Calculated properties

An In atom (bonded to 5 O and 1 H; to 5 O without the defect; 1.94 Å from the defect) at interstitial H (charge -1; as H on metal; nearest metals Zn at 1.7 Å, In at 1.9 Å, Ga at 2.9 Å, In at 3.1 Å and Ga at 3.5 Å) in non-crystalline InGaZnO₄ formed by cooling at 270 kelvin per picosecond was studied in LAK on r²SCAN geometries (remark: such values missed their lab check, which had only other elements; a learned potential made the glass; usually not the lowest form at this charge; includes a lasting rearrangement of the glass), where its ¹¹⁵In quadrupolar coupling constant C_Q equals 112 MHz. Within rev-vdW-DF2, the reaction Rh(acac)(CO)2* → Rh(acac)(CO)* + CO* on Rh(111) precovered with 5.1 O per nm² (1.57 nm² cell, acac: acetylacetonate) is found to have a d(Rh–C) at the transition state for the bond being cleaved of 2.82 Å, an absolute value of the transition-state imaginary frequency, frozen slab of 195 cm-1, a net QTAIM charge on the adsorbate in the transition state of -0.01 e and a ZPE correction to the forward barrier of -0.02 eV. Within PBE0-D3(BJ)//ωB97X-D3(BJ), the gas-phase dissociation Nb(NtBu)(NEt2) → Nb(NtBu) + NEt2 (remark: not checked against measurements; a ground state's spin is unsure) is found to have an energy required to break the bond at T = 0 K of 3.15 eV. Within r²SCAN+rVV10//rev-vdW-DF2, CFCO(ads) → CCO(ads) + F(ads) on the Cu(111) surface (remark: not checked against measurements) is found to have a reaction energy with each species adsorbed separately of -1.73 eV. Within DLPNO-CCSD(T)/CBS//B3LYP-D4 plus ωB97M-V/SMD solvation with no outer waters and a literature proton hydration energy, [Si(C₆H₆O₇)(OH)₃]⁻ = [Si(C₆H₅O₇)(OH)₃]²⁻ + H⁺ (aqueous) (ligand, in any protonation state: citrate) (remark: the same calculation in ωB97M-V/SMD missed its lab check; the method's mean absolute error on like measurements is 4.4 log units) is found to have a dissociation constant (pKa, 25 °C) of 7.6. Within HSE06-D3(BJ)//r²SCAN+rVV10, the reaction In(CH3)3(g) → In(CH3)2* + CH3* (dissociative adsorption; In(CH3)2 goes to the N rest atom and CH3 to the Al adatom) at an adatom and the nearest rest atom (bare Al and bare N) on clean AlN(000-1)-2×2 with Al adatoms (1.00 nm² cell) (remark: not checked against measurements; other bonds change too) is found to have a reaction energy ΔE, separated reactants → product of -5.15 eV. Within r2SCAN meta-GGA, a Ga atom (neighbours O at 1.79, 1.83, 1.92 and 1.93 Å; nearest metal Zn at 2.93 Å; 2.41 Å from the defect) at interstitial H (charge +1; as a hydroxyl; nearest metals Ga at 2.4 Å, Zn at 2.5 Å, Zn at 2.6 Å, Ga at 2.8 Å and Zn at 3.1 Å) in amorphous gallium-zinc oxide (1:2 Ga:Zn) (remark: such values missed their lab check; a learned potential made the glass) is found to have a ⁷¹Ga quadrupole coupling C_Q (eQV_zz/h) of 21.6 MHz and an asymmetry η_Q of the quadrupole coupling tensor of 0.68. a pair of neutral Cr and La atoms in vacuum (lowest electronic state found) was studied in scalar-relativistic r²SCAN, where its energy spacing of the two most stable electronic configurations identified at an interatomic distance of 2 Å equals 0.91 eV and its energy spacing of the two most stable electronic configurations identified at an interatomic distance of 2.2 Å equals 0.61 eV. the gas-phase DEA reaction MoHCl₂ + e⁻ → MoCl₂ + H⁻ was studied in CCSD(T)//ωB97X-D3(BJ) (remark: not checked against measurements), where its thermodynamic threshold energy at 0 K equals 1.74 eV. Within r²SCAN + Boltzmann transport, melt-quenched SiC thin film on bcc Mo(211) (layer of 44 atoms per nm², mean of 2 samples, 146 Å² surface cell) (remark: this method missed its lab check; a learned potential made the layer) is found to have a degree of diffuse electron scattering, 1 - p (0 when purely specular) of 0.729, a current-direction-averaged slope of film resistivity versus inverse thickness per surface, thick-film limit of 8.36 μΩ cm nm, a (ρ_film − ρ_0)·t/2 for a thick film with two identical surfaces, j ∥ [1-1-1] of 7.18 μΩ cm nm and a (ρ_film − ρ_0)·t/2 for a thick film with two identical surfaces, j ∥ [01-1] of 9.54 μΩ cm nm. dissociative electron attachment to gas-phase Bi(NH₂) giving NH₂⁻ and Bi was studied in PBE0-D3(BJ)//ωB97X-D3(BJ) (remark: not checked against measurements), where its thermodynamic threshold energy at 0 K equals 1.49 eV. The reaction O-H* + HfCp(NMe2)3 → O-Hf(C5H5)(NMe2)2* + HNMe2 (HfCp(NMe2)3 = (cyclopentadienyl)tris(dimethylamido)hafnium) at a full inhibitor layer of acetic acid (bound by AcOH + OH* → C2H3O2* + H2O; 6.7 per nm²), less one molecule per cell, on amorphous HfO2 with 6.7 OH per nm² (1.19 nm² cell) was studied in ωB97M-V//r²SCAN+rVV10 (remark: not checked against measurements; a surface atom is drawn up, over an unknown barrier; one patch of a glass that a learned potential made; other bonds change too; the separated products may be too high), where its energy of the separated products relative to the separated reactants equals -0.20 eV. Within r²SCAN+rVV10, the reaction N-Ti(NMe2)3* + NH3 → N-Ti(NH2)(NMe2)2* + HNMe2 (co-reactant's ligand exchange; following N-H* + Ti(NMe2)4 → N-Ti(NMe2)3* + HNMe2; the grafted Ti is bonded to one NH of the surface) on β-Si3N4(0001) with 6.0 NH2 and 6.0 NH per nm² (1.50 nm² cell) is found to have a Bader atomic charge Q(Ti) of the reacting atom in the transition-state structure of 2.13 e and a Bader atomic charge Q(H) of the reacting atom in the transition-state structure of 0.49 e. A C atom (in C4F5; bonded to 2 C, and to Ti of the surface) of reacted octafluorocyclobutane (split into F (on Ti), C4F5 (on Ti) and 2 × F (on Si and Ti)) on pristine (001) facet of C54-type TiSi₂ (coverage 0.64 per nm²) was studied in r²SCAN on r²SCAN+rVV10 geometries (remark: the thin slab distorts; the surface is metastable, as it has a lower form; other products may be lower), where its ground-state Bader charge of C equals -0.35 e, its q_Bader(C) with the core hole (hole charge included) equals -1.14 e and its Bader electrons gained by the adsorbate upon core-hole creation (overestimates the charge transfer) equals 0.68. Within HSE06 hybrid DFT, Si on the Hf site in HZO (space group Pc, no. 7) (polar orthorhombic phase, Hf and Zr in alternate (001) planes, charge +1, spin 1/2, about C1 symmetry, nucleus: O with 2 Hf at 2.08 to 2.16 Å, 1 Zr at 2.21 Å and 1 O at 2.31 Å, 2.31 Å from the atom with the most spin) is found to have a smallest-magnitude principal value of the ¹⁷O hyperfine tensor of -5.29 MHz, a ¹⁷O HFC principal value A_ii (second largest in magnitude) of -6.22 MHz, an oxygen-17 hyperfine interaction tensor eigenvalue farthest from zero of -135 MHz and a core correction A_1c to the ¹⁷O Fermi-contact hyperfine coupling of 37.1 MHz. Within transition-state theory on r²SCAN+rVV10, the reaction MoO2Cl2 → MoO2Cl* + Cl* at a full inhibitor layer of CF3COOH (bound by CF3COOH → C2OF3* + O* + ½ H2; 3.9 per nm²), less one molecule per cell, on bare Mo(110) (1.54 nm² cell, gas at 10 Pa) (remark: not checked against measurements; no saddle was found; the products lie above the transition state; with estimated vibrations) is found to have a log10(forward TOF / s⁻¹) at 400 °C, without the back reaction of 4.2. Within PBE0-D3(BJ) on r²SCAN+rVV10 geometries, the reaction Si-H + HBr → Si-Br + H2 of one molecule with one Si-H bond in amorphous SiCN:H dielectric whose H atomic fraction is 39% (represented by Si₃₆N₂₂C₂₈H₅₄) (at one 1.5 Å bond picked for a low transition state, with the attacked Si bonded to 1 H, 2 N and 1 C, and the leaving H to 1 Si) (remark: the glass is a bond-switching model) is found to have a calculated zone-center band gap of the bare supercell before adding the molecule of 5.49 eV, a calculated supercell band gap at Γ with the unreacted molecule nearby of 5.54 eV, a calculated Γ-point band gap of the cell at the transition state of 4.75 eV and a calculated E_g(Γ) of the product cell of 5.53 eV. Within r²SCAN+rVV10, an unsupported (110) nanosheet comprising 4 cationic layers of orthorhombic Pbcn-ZrO₂ (indexed on a 5.0 × 5.6 × 5.2 Å cell, bare) (remark: not checked against measurements; the Pbcn crystal isn't quite a minimum; it may have no barrier to the lower form; only metastable) is found to have an effective coordination number (ECN) in cation layer 1 from the surface, top and bottom averaged of 5.4 and an effective coordination number (ECN) in cation layer 2 from the surface, top and bottom averaged of 6.1. an isolated TiO₂(100) slab of 8 cation layers cleaved from bulk anatase (I41/amd) (bare) was studied in r²SCAN+rVV10 (remark: not checked against measurements), where its effective coordination number (ECN) in cation layer 1 from the surface, top and bottom averaged equals 4.5, its effective coordination number (ECN) in cation layer 2 from the surface, top and bottom averaged equals 5.7, its effective coordination number (ECN) in cation layer 3 from the surface, top and bottom averaged equals 5.9 and its effective coordination number (ECN) in cation layer 4 from the surface, top and bottom averaged equals 5.9. CH₃CH(CH₃)NCH₂/CoSi₂(111) (Si-terminated) was studied in optB88-vdW//rev-vdW-DF2 (remark: the same calculation in rev-vdW-DF2 missed its lab check), where its ΔE_ads (negative for stable adsorption) equals -1.50 eV and its ΔE_f (vs. CH₄(g), NH₃(g), H₂(g)) equals 2.62 eV. oxygen vacancy (V_O) close to the interface between amorphous HfO₂ and amorphous In₃GaZn₂O₈ (0.0 Å into the amorphous HfO2 from interface 2) was studied in HSE06 hybrid DFT (remark: one site in one model; one charge is only metastable; includes a wider rearrangement of the stack; a lower structure may be missing; this method missed its lab check), where its (+2/0) charge transition level above the VBM of amorphous In₃GaZn₂O₈ equals 3.08 eV. A C atom (in C2H5N; bonded to 3 H and N) of reacted Ta(NMe2)5 (split into C8H24N4Ta (on Al and Ru), C2H5N (on Al and Ru) and H (on Ru)) on clean RuAl(110) surface (coverage 1.00 per nm²) was studied in RPBE ΔSCF on r²SCAN+rVV10 geometries (remark: its lab check passed, but had no case like this; other products may be lower), where its C 1s core-electron binding energy (CEBE) from E_F on a scale anchored to one measured line equals 285.72 eV. rock salt GaN with Zn on 12.5% of the cation sites and compensating vacancies on 4.17% of the N sites (stress-free, one quasi-random Ga42Zn6N46 cell) was studied in r²SCAN+rVV10, where its effective coordination number (ECN) of Ga equals 5.5, its average bond distance of Ga to its bonded neighbors equals 2.082 Å, its effective coordination number (ECN) of Zn equals 5.6, its average bond distance of Zn to its bonded neighbors equals 2.188 Å, its effective coordination number (ECN) of N equals 5.6 and its average bond distance of N to its bonded neighbors equals 2.090 Å. Co(CH₂CHCH₂)(CO)₂ adsorbed on (100)-oriented, Co/Si-terminated CoSi after prior adsorption of 3.8 CO per nm² (1.56 nm² cell) was studied in rev-vdW-DF2 (remark: this method missed its lab check on clean surfaces; an adsorbed state may be short-lived), where its formation energy relative to Co(s), CH₄(g), H₂O(g) and H₂(g) equals 4.36 eV.